| Formula | Symmetry | Case | Functional | Remark | Result |
|---|---|---|---|---|---|
| Sn5Ge5Si6 | P1 | neutral Sn-on-Ge antisite (site 1 of 5), 32-atom cell | DFT-HSE06 | - | calculated energy of the lowest unoccupied state relative to the highest occupied state 0.144 eV |
| ordered In0.5Ga0.5As0.5Sb0.5 | No. 24 | As(In)^{0} defect, calculated in a cell of 32 atoms | DFT-r2SCAN | - | calculated energy of the lowest unoccupied state relative to the highest occupied state 0.000 eV |
| CuSiO3 (copper metasilicate) | No. 51 | Ca(Cu) defect, 1/8 substitution | HSE06+D3(BJ) | not the ground state | calculated energy of the lowest unoccupied state relative to the highest occupied state 3.900 eV; total magnetic moment per cell 7 Bohr magnetons; largest local magnetic moment (spin contribution) 0.783 Bohr magnetons |
| In3Al3PSb5 | No. 156 | P(Sb)^{0} defect (site 2 of 5), calculated in a cell of 36 atoms | MS-B86bl | - | calculated energy of the lowest unoccupied state relative to the highest occupied state 0.000 eV |
| Ge7SSe2Te4 | No. 8 | Ge(Te)^{0} defect (site 4 of 4), calculated in a cell of 42 atoms | rVV10 | doubtful: the k-points may have missed a band edge, or a crossing of bands | calculated energy of the lowest unoccupied state relative to the highest occupied state 0.021 eV |
| Sn5Ge2Si5 | P1 | - | rSCAN | - | calculated energy of the lowest unoccupied state relative to the highest occupied state 0.000 eV |
| FeAsO4 | C2 | neutral As interstitial, 24-atom cell | DD-RSH-CAM | - | calculated energy of the lowest unoccupied state relative to the highest occupied state 3.838 eV; total magnetic moment per cell 1 Bohr magnetons; largest local magnetic moment (spin contribution) 4.220 Bohr magnetons |
| MnZnCr4S8 | I-4m2 | Ti substituting for Cr, 1 in 8 | DFT-HSE06 | - | calculated energy of the lowest unoccupied state relative to the highest occupied state 1.514 eV; total magnetic moment per cell 12 Bohr magnetons; largest local magnetic moment (spin contribution) 4.394 Bohr magnetons |
| AuCuIn2Te4 | I-42m | Tl substituting for In, 1 in 8 | DFT-r2SCAN | - | calculated energy of the lowest unoccupied state relative to the highest occupied state 0.000 eV |
| LiHg23Se12Te12 | No. 8 | - | DFT-HSE06 | - | calculated energy of the lowest unoccupied state relative to the highest occupied state 0.000 eV |
| ordered Sn1.5Si1.5N4 | No. 5 | V(Sn)^{0} defect (site 2 of 2), calculated in a cell of 28 atoms | DFT-PBEsol | - | calculated energy of the lowest unoccupied state relative to the highest occupied state 0.000 eV |
| Chevrel-phase Mo3Te4 | - | B(Te) defect (3-fold site), 1/16 substitution | DFT-HSE06 | - | calculated energy of the lowest unoccupied state relative to the highest occupied state 0.000 eV |